DFT results

Ba$_{4}$PI$_{4}$Br (C2/m), -1.6% biaxial strain in the (100) plane; PBEsol; average volume per atom: 43 Å³/atom